First-principles data

Formula	Symmetry	Method	Remark	Enthalpy of formation [eV/atom]
AlLiS2	No. 156	SevenNet-l3i5 (machine-learned potential)	-	-0.92
Sr2AlTaO6	P4/mmm	DFT-r2SCAN	-	-3.35
GePt2Si	No. 8	rev-vdW-DF2	doubtful: it includes the strain energy of another functional's geometry	-0.53
CrFeP2Pd2	No. 189	DFT-PBEsol	doubtful: it includes the strain energy of another functional's geometry	-0.31
NaNbO6Sb2	No. 99	SevenNet-l3i5 (machine-learned potential)	-	-1.63
C2NbTa	No. 123	DFT-PBE	-	-0.64
AlIn2PSb2	No. 12	DFT-PBE	-	0.03
AlFeO5Sr2	No. 46	PBE+U	-	-2.90
V4C3Si	P63/mmc	PET-MAD-S 1.6 (machine-learned potential)	-	-0.61
Sc2Se3	No. 166	r2SCAN+rVV10	doubtful: it includes the strain energy of another functional's geometry	-1.91
BaHf2O6Sr	No. 121	WC	doubtful: it includes the strain energy of another functional's geometry	-3.60
Ca2N	No. 166	rev-vdW-DF2	doubtful: it includes the strain energy of another functional's geometry	-0.90